Calculated properties

Calculations on a Re adatom on Pt(111) with r2SCAN+rVV10 (remark: this method missed its lab check on metal adatoms; the program warned about an electronic state) yield an adsorption energy relative to the free atom (negative = bound) of -5.213 eV. Calculations on one Mo atom adsorbed on two Ti monolayers grown pseudomorphically on Ta(110) with PBEsol (remark: the same calculation in r2SCAN+rVV10 missed its lab check on metal adatoms; the added element's arrangement is assumed) yield an adsorption energy relative to the free atom (negative = bound) of -5.455 eV. Calculations on a B adatom on Ir(100) with r2SCAN+rVV10 (remark: not checked against measurements) yield an adsorption energy relative to the free atom (negative = bound) of -7.931 eV. Calculations on a Cl adatom on bare ZrN(100) with RPBE (remark: not checked against measurements; the program warned about an electronic state) yield an adsorption energy relative to the free atom (negative = bound) of -4.329 eV. With PBEsol, we obtain for an isolated Al adatom on Cu(100) under 3% biaxial compressive strain (remark: the same calculation in r2SCAN+rVV10 missed its lab check on metal adatoms) an adsorption energy relative to the free atom (negative = bound) of -3.731 eV. With PBEsol, we obtain for a single Al atom adsorbed on the Rh(111) surface at a biaxial tensile strain of 1.5% (remark: the same calculation in r2SCAN+rVV10 missed its lab check on metal adatoms) an adsorption energy relative to the free atom (negative = bound) of -4.855 eV. Calculations on a single Sn adatom on bare InAs(110) with PBEsol (remark: the same calculation in r2SCAN+rVV10 missed its lab check on metal adatoms; the adatom is metastable, as it's lower once it enters or rearranges the surface) yield an adsorption energy relative to the free atom (negative = bound) of -2.745 eV. Calculations on a single Mn adatom on the adsorbate-free W-terminated WC(0001) face with rev-vdW-DF2 (remark: the same calculation in r2SCAN+rVV10 missed its lab check on metal adatoms; functionals disagree on its spin) yield an adsorption energy relative to the free atom (negative = bound) of -3.072 eV.